Formula, Space group, System, Method, Remark, Result
InAl3P3Sb, #160, "Mg_Al (next to 4 P), 1 out of 12", LDA, "doubtful: the moment doesn't fit the electron count, so bands are partly filled on this k-mesh", calculated widest gap near the Fermi level 0.541 eV; calculated gap between filled and empty levels 0.000 eV
V2MnPd8, -, "slab cut parallel to the (100) plane, thickness t ≈ 13 Å (ordered-cell indices), Ag substitution at the outermost Pd sites", HSE06, -, magnetic moment 0.9 μB/atom
Bi2Al4O9, Pbam, "Ge substituting for O (site 3 of 4), 1 in 18", r2SCAN, -, lattice constant a 8.256 Å; lattice constant b 8.077 Å; lattice constant c 5.792 Å; mean distance from the doped site to its 3 nearest neighbours 2.553 Å; change in volume per atom 7.726 %
MgV5Ru6, -, "slab cut parallel to the (001) plane, film thickness ~13 Å, {110}-oriented with respect to the parent cubic axes", AM05, -, density of states within about 0.2 eV of the Fermi level 0.875 states/eV per atom
Hf2PtAu, #11, -, PET-OMAD-S (machine-learned potential), -, shear modulus (Hill average) 56.41 GPa; Young's modulus (Hill average) 151.7 GPa; Poisson's ratio (Hill average) 0.345; longitudinal speed of sound in a polycrystal 3.796 km/s; transverse speed of sound in a polycrystal 1.848 km/s; elastic Debye temperature 232.4 K
GaAl2P2Sb(100) surface, #119, 4.0 Å thick film, r2SCAN, -, electron affinity 3.5 eV
Ca6SiGeO2, Fm-3m, -, PBEsol, -, formation energy -1.6 eV/atom
Pb2HgS3, #12, -, HSE06, -, volume 26 Å³/atom
TaSnSe4, C2/m, "sheet, 3 layers", r2SCAN, doubtful, work function 5.4 eV
CoTeI, -, "V_I^0 in a sheet, 36-atom host supercell", TASK, -, net spin moment of the cell 1 μB; largest spin moment on one atom 0.667 μB
V4SnC2Se, P-6m2, "(11-20) surface, 4.6 Å film", r2SCAN, -, mean distance to the nearest neighbour 2.115 Å; distance between the film's outermost nuclei 4.458 Å; shortest distance between two atoms 1.915 Å
NaO2Cl, #15, "Se_Cl, 1 out of 6", PBEsol, doubtful, calculated widest gap near the Fermi level 1.288 eV
MgTaRh2(110) surface, #123, 10.7 Å thick film, HSE06, -, density of states within about 0.2 eV of the Fermi level 0.478 states/eV per atom
Zr6IrSn2, #189, "Pb_Sn, 1 out of 6", r²SCAN+SOC, -, density of states within about 0.4 eV of the Fermi level 0.931 states/eV per atom
ZrTi2SnSe8, P2, -, rev-vdW-DF2, -, formation energy -1.0 eV/atom
CdZn2Se2Te, #156, "V_Zn^0 (next to 1 Se and 3 Te), 24-atom host supercell", r2SCAN, -, calculated widest gap near the Fermi level 1.104 eV; calculated gap between filled and empty levels 0.000 eV
TlGeF2Br, P-1, "neutral Tl vacancy, 30-atom cell, from the pure elements", r2SCAN, doubtful: it includes the strain energy of another functional's geometry, formation energy 2.5 eV
Mg2ZnBN3, P63/mmc, -, PBEsol, -, formation energy -0.7 eV/atom
AgMnSe2(10-10) surface, #164, 13.0 Å thick film, optB88-vdW, -, density of states within about 0.2 eV of the Fermi level 0.348 states/eV per atom; spin polarisation near the Fermi level 99.18 %; largest spin moment on one atom 4.085 μB
Hf6PtIn2, P-62m, "neutral Pt-on-In antisite, 27-atom cell, from the pure elements", r2SCAN, -, formation energy -1.1 eV
Ag2PbBr4(110) surface, #12, 12.7 Å thick film, MS2, -, calculated band gap 2.7 eV
Sc3Pd12Sb, P4/mmm, "neutral Sc-on-Pd antisite (site 4 of 5), 32-atom cell", SG4, -, density of states within about 0.4 eV of the Fermi level 0.340 states/eV per atom
RuIr5(110) surface, #123, 3.8 Å thick film, LDA, doubtful: it includes the strain energy of another functional's geometry, surface energy 3.9 J/m2
V2Pt3Se5Te5, #1, -, r²SCAN+D3(BJ), -, density of states within about 0.4 eV of the Fermi level 0.381 states/eV per atom; spin polarisation near the Fermi level 44.66 %; largest spin moment on one atom 1.506 μB